Calculated properties

clean (110) surface of molybdenum, surface Mo atom (bonded to 10 Mo, and to 2 O of the adsorbate; 0.1 Å above the adsorbate-free surface's top heavy atom) beside intact adsorbed SO2, surface coverage 0.89 nm⁻² by r2SCAN ΔSCF on r2SCAN+rVV10 geometries (remark: at best metastable, as a reacted form is lower) => core-level Mo 3d5/2 binding energy (from the Fermi level, calibrated to one measured line) 227.97 eV, core-level Mo 3d5/2 binding-energy shift (relative to the substrate's own line) 0.07 eV, initial-state part of the Mo 3d5/2 shift (relative to the substrate's own line) 0.24 eV, final-state (screening) part of the Mo 3d5/2 shift (relative to the substrate's own line) -0.17 eV
the reaction SiH2I2* → SiHI2* + H* on Si-terminated PtSi(011) (axes b < a < c) precovered with 5.1 F per nm², 1.58 nm² cell by RPBE//rev-vdW-DF2 (remark: not checked against measurements; it may split as it lands) => reaction energy (each species adsorbed separately) 0.58 eV
clean (0001) facet of hexagonal La2O3, band of the antisymmetric C-H stretch of CH3 bonded to Si (the lower in wavenumber of 2 such; 5 modes per cell) at the reacting site after the step SiMe3(NMe2) → SiMe3* + NMe2*, 1.2 nm² surface cell by PBEsol (remark: not checked against measurements; the product may have lower forms) => infrared intensity (per cell, field normal to the surface) 5.9 km/mol
near-interfacial oxygen vacancy in the SiO2/GaN(1-100) system, 2.3 Å deep in amorphous SiO2 from interface 1, site coordinated to 2 Si, E_F = 0 measured from the GaN VBM, molecular O2 reference by r2SCAN (remark: one site in one model; not checked against measurements) => formation energy (charge +2) 3.91 eV, formation energy (charge +1) 5.16 eV, formation energy (charge 0) 5.58 eV
In_5 on ML 1T-SnS2, minimum-energy piled-up or vertical arrangement by r2SCAN+rVV10 => shortest In-In distance within the cluster 3.14 Å, shortest distance to a surface S atom 2.69 Å, net Bader charge on the cluster 2.71 e, net Hirshfeld spin moment on the cluster 0.0 μB, adhesion energy against the free cluster frozen in this shape (positive if bound) 5.61 eV
monoclinic ZrO2, Ca atom occupying a Zr lattice site (CaZr), charge -1, spin 1/2, about C1 symmetry, nucleus: Zr with 7 O at 2.05 to 2.26 Å, 4.77 Å from the atom with the most spin by PBEsol on HSE06 geometries (remark: this charge is never the stable one) => quadrupole coupling eQVzz/h of ⁹¹Zr -25.8 MHz, net spin on the atom (in its Voronoi cell) 0.001 electrons
α-cristobalite SiO2(101) with a single-silanol density of 4.9 nm⁻², band of the Si-O stretch of OH bonded to Si (mixed with the symmetric N-C stretch of CH3 bonded to N; one mode per cell) at the reacting site after the step O-H* + HfCp(NMe2)3 → O-Hf(NMe2)3* + CpH, 1.6 nm² surface cell by PBEsol (remark: such values missed their lab check in r2SCAN+rVV10; the product may have lower forms) => harmonic wavenumber 972 cm-1
H-terminated Si(001)-(2×1), reaction Ga(CH3)3(g) + H* → Ga(CH3)2* + CH4(g) (exchange with a surface group; the two bonds swap partners) at a surface Ge atom next to Ge, cell area 2.36 nm² by HSE06-D3(BJ)//r2SCAN+rVV10 with a ωB97M-V cluster correction (remark: not checked against measurements) => activation barrier (from the adsorbed state) 1.15 eV, transition-state energy (relative to the separated reactants) 0.66 eV, reverse barrier (from the adsorbed products) 2.00 eV, overall barrier (largest rise from any state to a later one, desorption included) 1.15 eV
a-Al2O3 on a-In3GaZn2O8, O atom (bonded to 1 N at 1.39 Å and 2 Ga at 1.92 to 2.02 Å; bonded to the added N; 1.9 Å into the amorphous In3GaZn2O8 from the interface) at an O vacancy with added NH (charge +6; 0.6 Å into the amorphous In3GaZn2O8 from the interface) in a stack by HSE06 ΔSCF (remark: atoms' shifts narrowly missed their lab check; one small model of the interface; includes a wider rearrangement of the stack; an unsure alignment; atoms move off their sites; the passivant doesn't stay bonded at the defect) => core-level O 1s binding-energy shift (relative to the same atom without the defect) 4.16 eV
Ga-site-doped GaN (P63mc, [Al]/([Al]+[Ga]) = 6.25%, N_Al = 2.7×10²¹ cm⁻³), without spin-orbit coupling, periodic arrangement of neutral dopant atoms, undoped bulk r2SCAN cell dimensions by TASK on r2SCAN geometries (remark: not checked against measurements) => dopant scattering potential for electrons (rms matrix element times cell volume, between states 0.61 Å⁻¹ apart and 1.21 eV from the band edge) 21 eV Å³
amorphous Al2O3 with no surface termination, one impact of a neutral 25 eV Ar atom, θ_in = 0°, aimed 0.1 Å from the topmost atom, here O, along a line 0.10 Å from O in the top level and 1.49 Å from Al 0.5 Å below the top level, surface at 0 K, at peak projectile force by RPBE on r2SCAN geometries (remark: not checked against measurements; one trajectory, not a mean; a learned potential made the glass) => potential energy (relative to the slab at rest and the projectile far away) 9.46 eV
phosphosilicate glass (PSG) with P:Si = 1:8 (Si32P4O74 model), reaction P-O + CH3OH → P-OCH3 + H-O of one molecule with one P-O bond, at one 1.58 Å bond picked for a low transition state, with the attacked P bonded to 4 O, and the leaving O to 1 P and 1 Si at an angle of 137° to the bond, before the molecule comes by r2SCAN+rVV10 (remark: the glass is a bond-switching model) => Bader charge of the attacked P 3.76 e, Bader charge of the leaving O -1.59 e
aqueous cleavage of the Si-Si bond of SiHF-Si on an edge of a ten-atom cage cut from silicon and capped with H, as on a (100) face (a cluster model of silicon) by acid hydrolysis with H3O⁺, extra explicit H2O: 3, etchant: 1 M, path: second alternative to the lowest found, mechanism: associative by ωB97M-V/C-PCM//B3LYP-D4 (remark: this method missed its lab check; rough, as a constrained structure stands in for a saddle; probably too high, as the hydronium must stay beside the bond) => Gibbs energy barrier at 25 °C (largest rise from the reactants or any minimum reached first) 186.6 kJ/mol
elementary step Al(CH3)3Cl(ads) + ZrCl3(ads) → Al(CH3)2Cl(ads) + Zr(CH3)Cl3(ads) on Al-terminated D0_23 ZrAl3(110) by r2SCAN+rVV10//rev-vdW-DF2 (remark: this method puts whole depositions too far uphill) => reaction energy (each species adsorbed separately) -1.36 eV
reconstructed clean m-HfO2(001) surface, one impact of a neutral 25 eV Ar atom, θ_i = 0°, aimed at a spot 0.1 Å from the highest-lying Hf atom, trajectory line 1.72 Å from O lying at the top and 0.10 Å from Hf lying 0.9 Å below the top, T = 0 K by r2SCAN molecular dynamics (remark: not checked against measurements; one trajectory, not a mean) => kinetic energy of the reflected Ar 12.15 eV, share of its energy that the reflected Ar keeps 48.6 %, exit angle of the reflected Ar (from the normal) 30 degrees, scattering angle of the reflected Ar (from its incident direction) 150 degrees
initially clean rutile GeO2(110) with 8.4 adsorbed HF molecules per nm², 1.07 nm² supercell by r2SCAN+rVV10 (remark: sensitive to the slab's thickness) => mean Bader charge (added F bonded to 1 Ge) -0.74 e, mean F-Ge bond length (added F bonded to 1 Ge) 1.796 Å
elementary step CHCHNH2* → CHCHNH* + H* at the Co/Si-terminated (110) surface of CoSi2 by r2SCAN+rVV10//rev-vdW-DF2 (remark: not checked against measurements) => reaction energy (each species adsorbed separately) -0.65 eV
reaction SiH3Cl* → SiH2Cl* + H* on Si-terminated IrSi(011) (axes b < a < c) precovered with 4.4 PF3 per nm², supercell area of 1.57 nm² by rev-vdW-DF2 (remark: this method missed its lab check on clean surfaces' barriers; any barrier to entering the layer is left out) => energy of the transition state relative to the gas-phase reactant -0.09 eV
amorphous 2:3:1 indium-gallium-zinc oxide, O atom (bonded to 2 In, 1 Ga and 1 Zn; to 1 In, 1 Ga and 1 Zn without the defect; 3.53 Å from the defect) at interstitial H (charge -1; as a hydroxyl; nearest metals Zn at 2.4 Å, Ga at 2.6 Å, In at 2.7 Å, In at 2.8 Å and Ga at 3.0 Å) by r2SCAN (remark: not checked against measurements; a learned potential made the glass; it may ionize in a larger cell; metals trap two of the electrons, and in HSE06 such forms are almost never as stable as charge +1; without the cell's charged background, about 0.2 eV higher per unit of positive charge; with the core hole its sign may differ) => initial-state O 1s binding-energy shift (relative to its element's mean in the defect-free film) -0.03 eV, initial-state O 1s binding-energy shift (relative to the same atom without the defect) -0.02 eV
thermal atomic layer deposition of HfSi on Si-terminated HfSi(210) (cell setting b < c < a) using HfBr4 followed by Si2Cl6 and then H2, doses: 10 Pa for 2 s then 100 Pa for 10 s then 100 Pa for 10 s, with 5 s purges by a mean-field microkinetic model on rev-vdW-DF2 (worse than guessing on published processes) (remark: this model missed its lab check; some by-products' volatility is assumed; no growth of HfSi; that may be false, as this functional puts deposition too far uphill) => net Hf growth per cycle (400 °C) 0.0059 atoms/nm², net Si growth per cycle (400 °C) 0.00 atoms/nm²
pristine Al(110) after an uptake of 13.3 Cl atoms nm⁻², recoil ejection of AlCl from the surface, kick along the outward normal to the group fragment of 1 Al and 1 Cl as a whole with ligands that it shared with its neighbours, which has 6 Al-Al and 1 Cl-Al bonds to the surface and whose Al lies 5.69 Å below the highest atom, 0.90 nm² cell at 0 K, one trajectory after a recoil of 6.039 eV by r2SCAN molecular dynamics (remark: may be off, as the trajectory didn't conserve energy well) => angle of its flight from the normal (as the Al4Cl10 comes clear) 45 degrees, kinetic energy of its lateral motion (as the Al4Cl10 comes clear) 0.23 eV, kinetic energy of its rotation and vibration (as the Al4Cl10 comes clear) 1.19 eV, kinetic energy of the slab (as the Al4Cl10 comes clear) 0.39 eV, largest displacement in the slab (as the Al4Cl10 comes clear) 1.02 Å
bare AlN(10-10) surface, ordered monolayer of the phosphonic acid C18H39O3P (R-PO(OH)2 → RPO3H* + H*, R = octadecyl, H* on a surface anion) by optB88-vdW on rev-vdW-DF2 geometries (remark: not checked against measurements; a small difference, which magnifies errors; at one density or more, protons moved, so the layer isn't quite the equation's product; at one density or more, the molecules pull a cation off the surface, and may etch it) => reaction energy per added molecule (on going from 3.24 to 4.32 per nm², negative if favourable) -5.7 eV
Si(100)-(2×1), with one H on each dimer atom, band of the C-C stretch of CH bonded to two C (mixed with the bend of CH bonded to two C; the 2nd highest in wavenumber of 3 such; one mode per cell) at the reacting site after the step Si-H* + CoCp2 → Si-C5H5* + CoH(C5H5), 1.2 nm² cell by PBEsol (remark: the product may have lower forms) => mean length of the stretching bonds 1.375 Å
amorphous Ga2O3, O atom (bonded to 3 Ga; 3.86 Å from the defect) at an O vacancy holding one H (charge +1; as H on metal; the missing O was bonded to 3 Ga; nearest metals Ga at 1.9 Å, Ga at 2.0 Å, Ga at 2.4 Å, Ga at 2.8 Å and Ga at 3.6 Å) by r2SCAN (remark: such values missed their lab check; a learned potential made the glass) => quadrupole coupling C_Q of ¹⁷O 6.00 MHz, field-gradient asymmetry η 0.82
rocksalt PbSe (No. 225), Cl atom occupying a Se lattice site (ClSe) by r2SCAN+rVV10 with HSE06 band edges + a hydrogenic model with r2SCAN's band mass (remark: spin-orbit coupling matters here, and is left out; this method missed its lab check) => transition level above valence band (+1/0) 0.72 eV, transition level below conduction band (+1/0) 0.00 eV
ordered Hf0.5Zr0.5O2 (No. 7), Mg–Y defect pair (MgHf–YZr), polar orthorhombic phase, Hf and Zr in alternate (001) planes, charge -1, atom: Mg with 6 O at 1.99 to 2.22 Å, part of the defect by r2SCAN => Bader charge of Mg (ground state) 1.70 e
non-crystalline Ga-Zn oxide of metal composition Ga:Zn = 1:1, Zn atom (bonded to 4 O; 2.44 Å from the defect) at interstitial H (charge +1; as a hydroxyl; nearest metals Ga at 2.4 Å, Zn at 2.4 Å, Ga at 2.7 Å, Ga at 2.7 Å and Zn at 2.9 Å) by r2SCAN (remark: not checked against measurements; a learned potential made the glass; includes a lasting rearrangement of the glass; without the cell's charged background, about 0.2 eV higher per unit of positive charge; with the core hole its sign may differ) => initial-state Zn 1s binding-energy shift (relative to its element's mean in the defect-free film) 0.35 eV, initial-state Zn 1s binding-energy shift (relative to the same atom without the defect) 0.04 eV
rutile TiO2 (P42/mnm), vacancy of O next to interstitial H, charge +1, atom: Ti with 5 O at 1.87 to 1.94 Å and 1 H at 2.11 Å, 2.1 Å from the defect by PBEsol ΔSCF on r2SCAN geometries (remark: such values missed their lab check, which had only other elements; the H fills the vacancy) => core-level Ti 2p binding-energy shift (relative to the perfect crystal) -0.22 eV
gaseous AlMe2(CF3), name: dimethyl(trifluoromethyl)aluminium by binary-encounter-Bethe (BEB) theory on G0W0 levels//ωB97X-D3(BJ) (remark: not checked against measurements) => electron-impact ionization rate coefficient (Maxwellian electrons, kT = 2 eV) 1.6e-16 m³/s, electron-impact ionization rate coefficient (Maxwellian electrons, kT = 3 eV) 1.6e-15 m³/s, electron-impact ionization rate coefficient (Maxwellian electrons, kT = 5 eV) 1.3e-14 m³/s, electron-impact ionization rate coefficient (Maxwellian electrons, kT = 10 eV) 8.1e-14 m³/s
zinc blende GaN with Be on 25% of the cation sites and Si on 25% of the cation sites, stress-free, one quasi-random Ga24Be12Si12N48 cell by PBEsol (remark: not checked against measurements) => energy relative to the wurtzite phase -15.2 meV per formula unit
GaSb (F-43m), recoiling Sb atom, bonded to 4 Ga, 144-atom cell at 0 K, kicked along [0.32 -0.48 1], 26° from pointing at a bonded neighbour, on a line that passes 1.2 Å from the Ga atom 2.4 Å ahead by r2SCAN molecular dynamics => greatest kinetic energy of any other atom (after a recoil of 6.91 eV) 2.8 eV, greatest kinetic energy of any other atom (after a recoil of 8.29 eV) 3.4 eV, greatest kinetic energy of any other atom (after a recoil of 9.95 eV) 4.1 eV, greatest kinetic energy of any other atom (after a recoil of 10.9 eV) 4.5 eV, greatest kinetic energy of any other atom (after a recoil of 11.9 eV) 4.9 eV
gas-phase reaction Zr(NH2)Cl3 + NH3 → Zr(NH2)2Cl2 + HCl by ωB97X-D3(BJ) => reaction entropy at 298 K and 1 bar -15.3 J/(mol K), zero-point contribution to the reaction enthalpy -10.1 kJ/mol